Relaxed structures from a DFT study of Ti substituting for Si at the (101) twin boundary in MnP-type NiSi

They can include metastable forms and reference structures, such as a clean host or a free molecule. Learned potentials proposed many of the starting structures, and made any amorphous part.

A periodic cell (Ni112Si111Ti), relaxed in r2SCAN with the first 40 atoms held:
224
Lattice="6.6893 7.5588 0 -6.6893 7.5588 0 0 0 26.6576" pbc="T T T"
Si -4.18 5.128 0.208
Si 2.509 5.129 0.208
Si -0.836 4.463 0.3
Ni -2.244 6.385 0.345
Ni 0.572 6.385 0.345
Ni 4.445 6.385 0.345
Si -0.836 12.023 0.3
Ni 0.572 13.943 0.345
Ni -2.636 4.137 1.7
Ni 0.964 4.137 1.699
Ni -2.636 11.696 1.7
Ni 0.964 11.696 1.699
Si 0.841 1.821 1.822
Ni -4.182 7.773 1.778
Ni 2.507 7.773 1.778
Si -2.514 9.378 1.822
Si 0.841 9.38 1.822
Si 4.175 9.378 1.822
Ni -0.835 7.816 1.908
Ni 5.854 7.816 1.908
Ni -0.835 4.036 24.75
Ni -0.835 11.595 24.75
Si -2.514 5.599 24.836
Si 0.841 5.6 24.835
Si 4.175 5.599 24.836
Si 0.841 13.159 24.835
Ni 2.507 3.994 24.88
Ni 2.507 11.553 24.88
Ni -5.725 7.917 24.958
Ni -2.636 7.916 24.958
Ni 0.964 7.916 24.958
Ni 4.053 7.916 24.958
Ni -2.244 2.605 26.313
Ni 0.572 2.605 26.313
Ni -2.244 10.165 26.313
Ni 0.572 10.164 26.313
Si -0.836 8.243 26.357
Si 5.853 8.243 26.357
Si -4.18 8.908 26.449
Si 2.509 8.908 26.449
Si -2.507 6.304 2.581
Si 0.834 6.302 2.584
Si 4.183 6.302 2.585
Si 0.829 13.861 2.585
Si -0.836 4.367 3.188
Si -0.836 11.926 3.196
Si 2.507 4.403 3.317
Si 2.507 11.962 3.311
Si -4.185 8.862 3.825
Si 2.509 8.859 3.828
Si -0.839 1.3 3.884
Si -0.835 8.862 3.881
Ni -2.506 2.865 4.022
Ni 0.827 2.864 4.024
Ni -2.505 10.425 4.022
Ni 0.833 10.423 4.025
Ni -4.183 6.608 4.128
Ni -0.838 6.572 4.133
Ni 2.509 6.607 4.136
Ni -0.84 14.131 4.142
Ni -2.514 8.214 5.442
Ni -0.838 4.359 5.493
Ni 2.508 4.371 5.545
Ni -5.849 8.213 5.455
Ni 0.844 8.212 5.456
Ni 4.175 8.206 5.455
Ni -0.834 11.929 5.505
Ni 2.511 11.916 5.536
Si -2.507 5.945 5.672
Si 0.829 5.949 5.682
Si 4.183 5.952 5.704
Si 0.841 13.508 5.682
Si -2.506 2.845 6.29
Si 0.829 2.858 6.295
Si -2.507 10.422 6.287
Si 0.835 10.417 6.296
Si -4.177 8.503 7.015
Si -0.841 8.497 7.01
Si 2.511 8.479 7.033
Si 5.85 8.474 7.028
Si -4.178 5.384 7.641
Si -0.844 5.377 7.626
Si -0.835 12.962 7.647
Si 2.503 5.411 7.659
Ni -5.834 6.981 7.8
Ni -2.511 6.98 7.764
Ni 0.811 6.981 7.799
Ni 4.18 6.974 7.838
Ni -0.844 3.119 7.863
Ni 2.513 3.144 7.859
Ni -0.845 10.7 7.855
Ni 2.514 10.68 7.868
Ni -2.506 4.714 9.189
Ni 0.831 4.767 9.182
Ni 4.181 4.778 9.205
Ni 0.838 12.326 9.182
Ni -4.134 8.501 9.277
Ni -0.885 8.501 9.277
Ni 2.492 8.472 9.291
Ni 5.871 8.471 9.29
Si 0.847 2.473 9.432
Si 0.823 10.032 9.431
Si 4.181 10.015 9.484
Si -2.509 10.102 9.505
Si -2.508 6.924 9.995
Si -5.758 6.976 10.068
Si 0.738 6.978 10.067
Si 4.18 6.98 10.141
Si -4.167 5.036 10.744
Si -0.849 5.038 10.745
Si 2.489 5.069 10.777
Si -0.818 12.628 10.777
Ni 0.805 3.523 11.406
Ni 0.863 11.081 11.405
Si -0.823 1.94 11.503
Ni -2.509 3.52 11.539
Si 2.492 9.5 11.504
Si -4.171 9.555 11.504
Si -0.85 9.555 11.503
Ni -2.51 11.207 11.537
Ni -4.029 7.223 11.625
Ni -0.989 7.224 11.626
Ni 2.413 7.233 11.559
Ni 5.946 7.233 11.56
Ni -0.617 4.928 12.987
Ni 2.095 4.95 13.007
Ti 4.179 6.275 13.006
Ni -0.424 12.51 13.008
Ni 2.288 12.487 12.986
Si -2.51 6.255 13.14
Si -5.789 6.86 13.077
Si 0.772 6.86 13.077
Si 4.181 9.92 13.518
Si -2.509 10.138 13.523
Si 0.804 3.048 13.616
Si 0.869 10.607 13.616
Ni -0.597 1.107 13.684
Ni 2.269 8.665 13.684
Ni -4.391 8.761 13.678
Ni -0.626 8.762 13.677
Ni -0.992 3.392 15.025
Ni 2.606 3.452 15.035
Ni -0.934 11.011 15.034
Ni 2.663 10.951 15.026
Si 2.488 5.783 15.141
Ni -2.509 7.345 15.142
Si -0.819 13.341 15.142
Si -4.154 5.716 15.154
Si -0.866 5.715 15.156
Ni 4.18 7.35 15.165
Ni -5.785 7.326 15.26
Ni 0.765 7.326 15.261
Si -0.823 1.241 15.927
Si 2.495 8.799 15.928
Si -4.163 8.856 15.922
Si -0.854 8.857 15.922
Si 0.815 3.198 16.525
Si 0.856 10.757 16.525
Si -2.508 10.756 16.636
Si -2.508 3.143 16.657
Si -2.508 6.266 17.184
Si 0.821 6.266 17.217
Si 4.181 6.253 17.188
Si 0.851 13.825 17.217
Ni -0.836 4.69 17.365
Ni 2.487 4.711 17.351
Ni 2.509 12.25 17.365
Ni -0.815 12.27 17.351
Ni 0.849 0.995 17.475
Ni -2.507 8.533 17.473
Ni 4.183 8.506 17.481
Ni 0.821 8.554 17.475
Ni 0.831 3.201 18.835
Ni -4.174 6.917 18.795
Ni -0.844 6.914 18.799
Ni 2.504 6.911 18.793
Ni 5.856 6.907 18.798
Ni 0.836 10.761 18.835
Ni -2.509 3.195 18.878
Ni -2.509 10.767 18.872
Si -0.833 1.607 19.026
Si -4.181 9.185 19.018
Si -0.839 9.177 19.031
Si 2.503 9.174 19.013
Si -0.836 4.706 19.635
Si 2.502 4.71 19.625
Si -0.83 12.264 19.629
Si 2.509 12.27 19.63
Si -5.853 6.638 20.364
Si -2.506 6.632 20.368
Si 0.83 6.638 20.364
Si 4.183 6.636 20.361
Si 0.835 2.174 20.968
Si -2.507 9.73 20.98
Si 0.836 9.733 20.968
Si 4.182 9.722 20.982
Ni -4.179 8.146 21.119
Ni 2.507 8.143 21.119
Ni -2.514 4.43 21.207
Ni 0.84 4.435 21.202
Ni -0.836 8.147 21.16
Ni 5.857 8.144 21.16
Ni -2.514 11.993 21.201
Ni 0.844 11.994 21.201
Ni -0.837 2.794 22.52
Ni -4.184 10.389 22.526
Ni -0.836 10.353 22.52
Ni 2.507 10.388 22.527
Ni -5.857 6.644 22.633
Ni -2.505 6.644 22.635
Ni 0.828 6.644 22.633
Ni 4.185 6.643 22.631
Si -4.182 5.081 22.832
Si -0.837 5.08 22.775
Si 2.507 5.082 22.829
Si -0.836 12.64 22.773
Si -4.182 8.183 23.345
Si 2.508 8.181 23.344
Si -0.836 8.148 23.467
Si 5.853 8.146 23.466
Si 0.832 2.522 24.074
Si -2.506 10.083 24.074
Si 0.832 10.081 24.074
Si 4.183 10.082 24.075

A periodic cell (Ni112Si111Ti), relaxed in r2SCAN with the first 40 atoms held:
224
Lattice="6.6893 7.5588 0 -6.6893 7.5588 0 0 0 26.6576" pbc="T T T"
Si -4.18 5.128 0.208
Si 2.509 5.129 0.208
Si -0.836 4.463 0.3
Ni -2.244 6.385 0.345
Ni 0.572 6.385 0.345
Ni 4.445 6.385 0.345
Si -0.836 12.023 0.3
Ni 0.572 13.943 0.345
Ni -2.636 4.137 1.7
Ni 0.964 4.137 1.699
Ni -2.636 11.696 1.7
Ni 0.964 11.696 1.699
Si 0.841 1.821 1.822
Ni -4.182 7.773 1.778
Ni 2.507 7.773 1.778
Si -2.514 9.378 1.822
Si 0.841 9.38 1.822
Si 4.175 9.378 1.822
Ni -0.835 7.816 1.908
Ni 5.854 7.816 1.908
Ni -0.835 4.036 24.75
Ni -0.835 11.595 24.75
Si -2.514 5.599 24.836
Si 0.841 5.6 24.835
Si 4.175 5.599 24.836
Si 0.841 13.159 24.835
Ni 2.507 3.994 24.88
Ni 2.507 11.553 24.88
Ni -5.725 7.917 24.958
Ni -2.636 7.916 24.958
Ni 0.964 7.916 24.958
Ni 4.053 7.916 24.958
Ni -2.244 2.605 26.313
Ni 0.572 2.605 26.313
Ni -2.244 10.165 26.313
Ni 0.572 10.164 26.313
Si -0.836 8.243 26.357
Si 5.853 8.243 26.357
Si -4.18 8.908 26.449
Si 2.509 8.908 26.449
Si -2.504 6.303 2.584
Si 0.832 6.301 2.586
Si 4.18 6.303 2.584
Si 0.832 13.862 2.582
Si -0.837 4.367 3.196
Si -0.837 11.927 3.188
Si 2.508 4.402 3.316
Si 2.508 11.962 3.311
Si -4.18 8.862 3.825
Si 2.505 8.859 3.828
Si -0.84 1.303 3.882
Si -0.835 8.858 3.884
Ni -2.508 2.864 4.025
Ni 0.829 2.867 4.022
Ni -2.503 10.423 4.024
Ni 0.83 10.424 4.022
Ni -4.182 6.609 4.128
Ni -0.836 6.572 4.142
Ni 2.505 6.607 4.136
Ni -0.838 14.131 4.133
Ni -5.847 8.215 5.442
Ni -0.837 4.37 5.505
Ni 2.51 4.37 5.545
Ni -2.513 8.212 5.455
Ni 0.841 8.206 5.455
Ni 4.173 8.212 5.455
Ni -0.833 11.918 5.493
Ni 2.506 11.916 5.536
Si -2.513 5.948 5.682
Si 4.188 5.948 5.681
Si 0.835 5.953 5.704
Si 0.835 13.504 5.672
Si -2.51 2.858 6.296
Si 0.832 2.863 6.287
Si -2.504 10.417 6.296
Si 0.831 10.404 6.29
Si -4.185 8.502 7.015
Si -0.835 8.473 7.029
Si 2.506 8.479 7.033
Si 5.856 8.497 7.01
Si -4.189 5.384 7.64
Si -0.842 5.404 7.647
Si -0.834 12.935 7.626
Si 2.51 5.41 7.659
Ni -5.858 6.98 7.765
Ni -2.532 6.981 7.799
Ni 0.833 6.973 7.838
Ni 4.201 6.981 7.799
Ni -0.832 3.141 7.855
Ni 2.5 3.143 7.859
Ni -0.831 10.677 7.864
Ni 2.5 10.68 7.867
Ni -2.511 4.767 9.182
Ni 0.834 4.778 9.206
Ni 4.185 4.767 9.182
Ni 0.835 12.272 9.188
Ni -0.79 0.941 9.277
Ni -4.23 8.501 9.277
Ni -0.854 8.471 9.29
Ni 2.526 8.472 9.29
Si -2.521 10.032 9.431
Si 4.192 10.032 9.432
Si 0.834 2.543 9.506
Si 0.835 10.014 9.484
Si -5.856 6.924 9.996
Si -2.606 6.977 10.066
Si 0.834 6.981 10.141
Si 4.277 6.976 10.066
Si -4.195 5.036 10.745
Si -0.823 12.595 10.745
Si -0.856 5.069 10.778
Si 2.526 5.068 10.777
Ni -2.539 3.522 11.406
Ni -2.48 11.081 11.405
Si -0.827 1.995 11.504
Ni 0.833 3.648 11.538
Si -0.853 9.499 11.503
Si 2.521 9.499 11.504
Si -4.195 9.555 11.504
Ni 0.834 11.078 11.538
Ni -4.333 7.223 11.625
Ni -0.933 7.233 11.559
Ni 2.602 7.232 11.559
Ni 6.002 7.223 11.626
Ni -3.963 4.927 12.986
Ni -1.251 4.95 13.008
Ni 2.92 4.95 13.008
Ti 0.835 6.274 13.004
Ni -1.056 12.487 12.986
Si -2.574 6.859 13.078
Si 4.243 6.858 13.078
Si 0.836 13.818 13.14
Si 0.836 2.58 13.524
Si 0.836 9.921 13.518
Si -2.542 3.048 13.616
Si -2.477 10.606 13.616
Ni -1.047 1.202 13.677
Ni -1.076 8.665 13.684
Ni 2.748 8.665 13.684
Ni -3.972 8.76 13.678
Ni -0.74 3.452 15.034
Ni 2.411 3.451 15.035
Ni -0.683 10.951 15.025
Ni 2.353 10.951 15.026
Si -0.857 5.782 15.141
Si 2.526 5.783 15.141
Ni -5.855 7.345 15.143
Si -4.211 5.716 15.155
Ni 0.834 7.349 15.164
Si -0.81 13.274 15.155
Ni -2.578 7.326 15.261
Ni 4.249 7.326 15.261
Si -0.818 1.298 15.922
Si -0.85 8.8 15.927
Si 2.521 8.799 15.928
Si -4.199 8.856 15.923
Si -2.53 3.198 16.525
Si -2.488 10.757 16.526
Si 0.835 3.197 16.636
Si 0.835 10.701 16.657
Si -2.523 6.266 17.218
Si 0.835 6.253 17.188
Si 4.196 6.266 17.218
Si 0.835 13.825 17.184
Ni -0.858 4.71 17.351
Ni 2.529 4.711 17.351
Ni -0.836 12.249 17.365
Ni 2.508 12.25 17.365
Ni 0.834 0.974 17.473
Ni 0.834 8.505 17.481
Ni -2.521 8.554 17.475
Ni 4.196 8.555 17.475
Ni -2.512 3.201 18.835
Ni -4.189 6.917 18.795
Ni -0.842 6.907 18.798
Ni 2.511 6.91 18.793
Ni 5.859 6.914 18.799
Ni -2.507 10.76 18.835
Ni 0.833 3.208 18.872
Ni 0.834 10.753 18.878
Si -0.837 1.618 19.031
Si -4.184 9.185 19.018
Si -0.842 9.166 19.026
Si 2.511 9.173 19.013
Si -0.843 4.705 19.63
Si 2.514 4.71 19.624
Si -0.837 12.264 19.635
Si 2.508 12.27 19.63
Si -5.857 6.632 20.368
Si -2.51 6.639 20.365
Si 0.832 6.636 20.361
Si 4.186 6.638 20.364
Si 0.836 2.171 20.98
Si -2.506 9.733 20.968
Si 0.836 9.722 20.981
Si 4.182 9.733 20.968
Ni -4.182 8.146 21.119
Ni 2.511 8.143 21.119
Ni -2.516 4.434 21.201
Ni 0.841 4.434 21.201
Ni -0.838 8.144 21.161
Ni 5.855 8.147 21.16
Ni -2.513 11.993 21.201
Ni 0.842 11.989 21.207
Ni -0.839 2.794 22.52
Ni -4.18 10.389 22.526
Ni -0.839 10.352 22.521
Ni 2.508 10.388 22.526
Ni -5.859 6.644 22.634
Ni -2.507 6.643 22.634
Ni 0.83 6.643 22.631
Ni 4.186 6.643 22.633
Si -4.182 5.081 22.832
Si -0.838 5.081 22.773
Si 2.508 5.082 22.829
Si -0.837 12.639 22.775
Si -4.181 8.183 23.345
Si 2.509 8.181 23.344
Si -0.838 8.145 23.466
Si 5.852 8.147 23.467
Si 0.832 2.523 24.073
Si -2.506 10.082 24.075
Si 0.832 10.081 24.074
Si 4.183 10.082 24.075

A periodic cell (Ni112Si111Ti), relaxed in r2SCAN with the first 40 atoms held:
224
Lattice="6.6893 7.5588 0 -6.6893 7.5588 0 0 0 26.6576" pbc="T T T"
Si -4.18 5.128 0.208
Si 2.509 5.129 0.208
Si -0.836 4.463 0.3
Ni -2.244 6.385 0.345
Ni 0.572 6.385 0.345
Ni 4.445 6.385 0.345
Si -0.836 12.023 0.3
Ni 0.572 13.943 0.345
Ni -2.636 4.137 1.7
Ni 0.964 4.137 1.699
Ni -2.636 11.696 1.7
Ni 0.964 11.696 1.699
Si 0.841 1.821 1.822
Ni -4.182 7.773 1.778
Ni 2.507 7.773 1.778
Si -2.514 9.378 1.822
Si 0.841 9.38 1.822
Si 4.175 9.378 1.822
Ni -0.835 7.816 1.908
Ni 5.854 7.816 1.908
Ni -0.835 4.036 24.75
Ni -0.835 11.595 24.75
Si -2.514 5.599 24.836
Si 0.841 5.6 24.835
Si 4.175 5.599 24.836
Si 0.841 13.159 24.835
Ni 2.507 3.994 24.88
Ni 2.507 11.553 24.88
Ni -5.725 7.917 24.958
Ni -2.636 7.916 24.958
Ni 0.964 7.916 24.958
Ni 4.053 7.916 24.958
Ni -2.244 2.605 26.313
Ni 0.572 2.605 26.313
Ni -2.244 10.165 26.313
Ni 0.572 10.164 26.313
Si -0.836 8.243 26.357
Si 5.853 8.243 26.357
Si -4.18 8.908 26.449
Si 2.509 8.908 26.449
Si -2.507 6.304 2.584
Si 0.834 6.302 2.584
Si 4.184 6.303 2.584
Si 0.83 13.861 2.583
Si -0.835 4.369 3.189
Si -0.837 11.926 3.194
Si 2.509 4.404 3.317
Si 2.506 11.963 3.314
Si -4.183 8.862 3.826
Si 2.509 8.863 3.825
Si -0.834 1.303 3.881
Si -0.837 8.862 3.884
Ni -2.504 2.868 4.021
Ni 0.832 2.868 4.024
Ni -2.506 10.424 4.028
Ni 0.831 10.425 4.025
Ni -4.186 6.61 4.133
Ni -0.834 6.576 4.135
Ni 2.51 6.61 4.135
Ni -0.836 14.134 4.137
Ni 4.18 8.214 5.449
Ni -0.832 4.371 5.495
Ni 2.513 4.371 5.548
Ni -5.847 8.218 5.456
Ni -2.518 8.219 5.452
Ni 0.847 8.221 5.455
Ni -0.832 11.925 5.498
Ni 2.505 11.931 5.543
Si 4.191 5.948 5.686
Si -2.508 5.953 5.672
Si 0.84 5.962 5.69
Si 0.828 13.516 5.697
Si -2.503 2.859 6.281
Si 0.835 2.866 6.293
Si -2.504 10.418 6.3
Si 0.831 10.424 6.3
Si -4.193 8.497 7.029
Si -0.83 8.497 7.018
Si 2.516 8.492 7.022
Si 5.856 8.497 7.022
Si -4.174 5.415 7.645
Si -0.834 5.415 7.605
Si -0.839 12.941 7.647
Si 2.499 5.41 7.659
Ni -5.872 6.984 7.818
Ni -2.507 7.003 7.772
Ni 0.836 6.997 7.824
Ni 4.194 6.984 7.781
Ni -0.844 3.144 7.854
Ni 2.508 3.142 7.872
Ni -0.842 10.689 7.873
Ni 2.526 10.702 7.858
Ni 4.163 4.737 9.2
Ni -2.466 4.757 9.176
Ni 0.784 4.797 9.19
Ni 0.864 12.353 9.185
Ni -4.244 8.485 9.291
Ni -0.827 8.513 9.297
Ni 2.556 8.466 9.279
Ni 5.863 8.485 9.301
Si 0.814 2.513 9.442
Si 0.894 10.045 9.412
Si -2.555 10.039 9.496
Si 4.197 10.057 9.483
Si 4.196 6.924 10.016
Si -2.497 7.008 9.998
Si -5.867 6.972 10.143
Si 0.804 7.048 10.146
Si -4.106 5.142 10.713
Si 2.442 5.093 10.723
Si -0.829 12.549 10.743
Si -0.852 5.038 10.774
Ni 0.844 3.535 11.426
Ni 1.045 11.173 11.381
Si -0.854 1.976 11.511
Ni -2.564 3.562 11.532
Si -4.184 9.515 11.514
Si 2.519 9.477 11.487
Ni -4.035 7.232 11.639
Ni 2.633 7.202 11.627
Ni 5.728 7.188 11.635
Ti -0.774 9.742 11.559
Ni -2.647 11.192 11.576
Ni -1.004 7.199 11.651
Ni -0.588 4.949 13
Ni -4.39 5.006 13
Ni 2.188 4.991 12.997
Si -5.857 6.863 13.036
Si 0.796 6.925 13.012
Ni -0.573 12.451 12.957
Si 4.176 6.157 13.107
Si -2.485 6.269 13.163
Si 4.176 10.002 13.529
Si 0.818 3.106 13.635
Si -2.551 9.97 13.56
Si 0.869 10.658 13.601
Ni -0.583 1.176 13.672
Ni -4.494 8.738 13.69
Ni -0.615 8.721 13.722
Ni 2.239 8.729 13.67
Ni -0.978 3.423 15.038
Ni 2.62 3.419 15.033
Ni -0.94 10.964 15.036
Ni 2.634 10.985 15.026
Ni 4.191 7.324 15.093
Ni -2.5 7.362 15.15
Si -0.837 13.273 15.129
Si -0.843 5.741 15.166
Si 2.51 5.734 15.164
Si -4.175 5.759 15.164
Ni -5.88 7.3 15.243
Ni 0.836 7.297 15.244
Si -0.845 1.26 15.914
Si -4.2 8.81 15.923
Si 2.512 8.805 15.907
Si -0.823 8.816 15.963
Si 0.825 3.192 16.531
Si 0.849 10.741 16.531
Si -2.507 10.715 16.638
Si -2.518 3.154 16.652
Si -2.514 6.26 17.178
Si 0.841 6.252 17.221
Si 4.186 6.25 17.154
Si 0.828 13.817 17.218
Ni -0.838 4.695 17.363
Ni 2.508 4.686 17.36
Ni -0.827 12.244 17.355
Ni 2.498 12.255 17.364
Ni 0.822 0.985 17.474
Ni -2.518 8.516 17.479
Ni 0.855 8.538 17.484
Ni 4.178 8.502 17.463
Ni 0.827 3.195 18.836
Ni -4.184 6.909 18.792
Ni -0.839 6.905 18.795
Ni 2.52 6.903 18.79
Ni 5.841 6.903 18.791
Ni 0.838 10.752 18.839
Ni -2.512 3.199 18.878
Ni -2.51 10.752 18.873
Si -0.843 1.605 19.028
Si -4.192 9.175 19.015
Si -0.834 9.165 19.025
Si 2.513 9.17 19.02
Si -0.835 4.702 19.635
Si 2.507 4.702 19.628
Si -0.835 12.255 19.628
Si 2.503 12.268 19.631
Si -5.864 6.634 20.361
Si -2.508 6.632 20.363
Si 0.837 6.634 20.36
Si 4.184 6.624 20.367
Si 0.833 2.17 20.968
Si -2.508 9.718 20.979
Si 0.837 9.727 20.969
Si 4.182 9.723 20.982
Ni -4.185 8.139 21.116
Ni 2.511 8.137 21.119
Ni -2.515 4.43 21.205
Ni 0.841 4.431 21.201
Ni -0.833 8.14 21.157
Ni 5.853 8.141 21.16
Ni -2.513 11.983 21.205
Ni 0.839 11.989 21.2
Ni -0.837 2.793 22.52
Ni -0.837 10.349 22.52
Ni -4.184 10.385 22.526
Ni 2.506 10.387 22.526
Ni -5.862 6.642 22.632
Ni -2.506 6.642 22.631
Ni 0.832 6.642 22.632
Ni 4.185 6.641 22.633
Si -4.184 5.08 22.829
Si -0.837 5.08 22.774
Si 2.508 5.078 22.829
Si -0.837 12.636 22.774
Si -4.183 8.179 23.343
Si 2.508 8.18 23.345
Si -0.836 8.144 23.465
Si 5.852 8.146 23.467
Si 0.832 2.522 24.074
Si -2.506 10.081 24.073
Si 0.832 10.081 24.074
Si 4.183 10.082 24.074

A periodic cell (Ni112Si111Ti), relaxed in r2SCAN with the first 40 atoms held:
224
Lattice="6.6893 7.5588 0 -6.6893 7.5588 0 0 0 26.6576" pbc="T T T"
Si -4.18 5.128 0.208
Si 2.509 5.129 0.208
Si -0.836 4.463 0.3
Ni -2.244 6.385 0.345
Ni 0.572 6.385 0.345
Ni 4.445 6.385 0.345
Si -0.836 12.023 0.3
Ni 0.572 13.943 0.345
Ni -2.636 4.137 1.7
Ni 0.964 4.137 1.699
Ni -2.636 11.696 1.7
Ni 0.964 11.696 1.699
Si 0.841 1.821 1.822
Ni -4.182 7.773 1.778
Ni 2.507 7.773 1.778
Si -2.514 9.378 1.822
Si 0.841 9.38 1.822
Si 4.175 9.378 1.822
Ni -0.835 7.816 1.908
Ni 5.854 7.816 1.908
Ni -0.835 4.036 24.75
Ni -0.835 11.595 24.75
Si -2.514 5.599 24.836
Si 0.841 5.6 24.835
Si 4.175 5.599 24.836
Si 0.841 13.159 24.835
Ni 2.507 3.994 24.88
Ni 2.507 11.553 24.88
Ni -5.725 7.917 24.958
Ni -2.636 7.916 24.958
Ni 0.964 7.916 24.958
Ni 4.053 7.916 24.958
Ni -2.244 2.605 26.313
Ni 0.572 2.605 26.313
Ni -2.244 10.165 26.313
Ni 0.572 10.164 26.313
Si -0.836 8.243 26.357
Si 5.853 8.243 26.357
Si -4.18 8.908 26.449
Si 2.509 8.908 26.449
Si -2.505 6.304 2.585
Si 0.833 6.302 2.583
Si 4.182 6.303 2.584
Si 0.83 13.861 2.585
Si -0.835 4.368 3.192
Si -0.838 11.927 3.196
Si 2.508 4.403 3.315
Si 2.506 11.964 3.311
Si -4.182 8.864 3.827
Si 2.505 8.862 3.826
Si -0.838 1.304 3.881
Si -0.835 8.862 3.881
Ni -2.506 2.868 4.021
Ni 0.829 2.867 4.025
Ni -2.504 10.425 4.028
Ni 0.828 10.427 4.024
Ni -4.185 6.612 4.13
Ni -0.833 6.574 4.138
Ni 2.506 6.611 4.13
Ni -0.839 14.133 4.141
Ni 4.172 8.215 5.449
Ni -0.831 4.373 5.502
Ni 2.508 4.367 5.54
Ni -5.852 8.222 5.455
Ni -2.51 8.219 5.451
Ni 0.843 8.218 5.456
Ni -0.838 11.931 5.508
Ni 2.506 11.93 5.537
Si 4.175 5.949 5.686
Si -2.506 5.954 5.672
Si 0.844 5.957 5.696
Si 0.832 13.521 5.691
Si -2.509 2.86 6.282
Si 0.835 2.865 6.3
Si -2.509 10.418 6.299
Si 0.831 10.425 6.294
Si -4.187 8.503 7.022
Si -0.824 8.491 7.025
Si 2.506 8.504 7.027
Si 5.846 8.489 7.018
Si -4.186 5.424 7.62
Si -0.846 5.409 7.632
Si -0.83 12.962 7.646
Si 2.508 5.39 7.661
Ni -5.86 6.998 7.824
Ni -2.512 7.005 7.772
Ni 0.849 6.985 7.818
Ni 4.167 6.986 7.78
Ni -0.855 3.142 7.853
Ni 2.512 3.135 7.877
Ni -0.839 10.698 7.867
Ni 2.514 10.707 7.859
Ni -2.548 4.758 9.176
Ni 0.807 4.796 9.185
Ni -2.486 12.297 9.2
Ni 0.885 12.357 9.191
Ni -4.19 8.514 9.296
Ni -0.773 8.486 9.291
Ni 2.499 8.486 9.301
Ni 5.807 8.467 9.28
Si 0.777 2.488 9.411
Si 0.857 10.072 9.443
Si -2.463 10.04 9.496
Si 4.165 10.058 9.482
Si 4.167 6.926 10.016
Si -2.519 7.009 9.998
Si 0.849 6.974 10.143
Si -5.823 7.05 10.146
Si 2.502 4.989 10.743
Si -0.911 5.143 10.714
Si -0.769 12.654 10.724
Si -4.164 5.037 10.773
Ni 0.626 3.615 11.38
Ni 0.826 11.095 11.426
Si -0.849 1.919 11.487
Ni -2.454 3.563 11.532
Si -0.835 9.516 11.514
Si 2.525 9.537 11.512
Ni -4.015 7.199 11.649
Ni -0.983 7.234 11.639
Ni 2.634 7.188 11.635
Ni 5.727 7.204 11.629
Ti -4.244 9.742 11.557
Ni -2.372 11.193 11.575
Ni 2.244 4.894 12.956
Ni -0.629 5.007 12.999
Si -5.813 6.926 13.011
Si 0.84 6.863 13.036
Ni 2.258 12.509 12.999
Ni -0.517 12.551 12.998
Si 4.184 6.156 13.106
Si -2.534 6.27 13.162
Si 4.185 10.002 13.529
Si 0.803 3.102 13.6
Si -2.468 9.972 13.559
Si 0.855 10.664 13.634
Ni -0.566 1.172 13.67
Ni -4.405 8.723 13.722
Ni -0.525 8.739 13.689
Ni 2.256 8.735 13.672
Ni -0.963 3.427 15.024
Ni 2.611 3.406 15.038
Ni -0.948 10.979 15.031
Ni 2.651 10.982 15.039
Si 2.506 5.716 15.128
Ni 4.17 7.324 15.093
Ni -2.519 7.363 15.149
Si -4.177 5.742 15.166
Si -0.845 5.759 15.164
Ni -5.856 7.297 15.244
Ni 0.861 7.301 15.243
Si -0.841 13.294 15.165
Si -0.839 1.247 15.906
Si -0.817 8.811 15.922
Si 2.518 8.819 15.915
Si -4.194 8.816 15.963
Si 0.822 3.183 16.531
Si 0.846 10.751 16.531
Si -2.508 10.716 16.638
Si -2.497 3.154 16.652
Si -2.502 6.261 17.176
Si 0.843 6.259 17.217
Si 4.177 6.251 17.154
Si 0.831 13.812 17.22
Ni -0.826 4.697 17.364
Ni 2.5 4.687 17.355
Ni -0.835 12.245 17.359
Ni 2.51 12.255 17.363
Ni 0.815 0.98 17.485
Ni -2.496 8.517 17.478
Ni 0.848 8.544 17.474
Ni 4.187 8.503 17.463
Ni 0.829 3.193 18.839
Ni -4.18 6.908 18.791
Ni -0.835 6.906 18.795
Ni 2.519 6.906 18.787
Ni 5.84 6.9 18.794
Ni 0.839 10.754 18.836
Ni -2.506 3.199 18.878
Ni -2.508 10.752 18.873
Si -0.843 1.604 19.034
Si -4.186 9.173 19.011
Si -0.828 9.167 19.028
Si 2.513 9.172 19.014
Si -0.831 4.704 19.636
Si 2.508 4.703 19.624
Si -0.835 12.256 19.632
Si 2.507 12.267 19.63
Si -5.861 6.634 20.36
Si -2.505 6.633 20.363
Si 0.84 6.634 20.36
Si 4.182 6.624 20.367
Si 0.835 2.168 20.969
Si -2.506 9.719 20.979
Si 0.838 9.729 20.968
Si 4.182 9.723 20.982
Ni -4.182 8.139 21.116
Ni 2.51 8.14 21.118
Ni -2.513 4.43 21.204
Ni 0.845 4.43 21.2
Ni -0.831 8.14 21.158
Ni 5.853 8.139 21.161
Ni -2.515 11.983 21.205
Ni 0.842 11.99 21.201
Ni -0.836 2.792 22.52
Ni -4.183 10.385 22.526
Ni -0.835 10.35 22.52
Ni 2.507 10.387 22.526
Ni -5.86 6.642 22.632
Ni -2.503 6.642 22.631
Ni 0.833 6.642 22.631
Ni 4.184 6.641 22.633
Si -4.182 5.081 22.83
Si -0.835 5.079 22.773
Si 2.508 5.078 22.83
Si -0.837 12.637 22.773
Si -4.182 8.179 23.343
Si 2.508 8.181 23.345
Si -0.835 8.144 23.465
Si 5.853 8.145 23.467
Si 0.832 2.522 24.073
Si -2.505 10.081 24.073
Si 0.832 10.08 24.074
Si 4.184 10.082 24.074
